Calculated properties

- HfTaV4(311) slab in F-43m: r2SCAN meta-GGA E_surf 2.3 J/m²
- Nb4GaGeC2 in P-6m2, (10-11) surface: r2SCAN meta-GGA E_surf 2.2 J/m²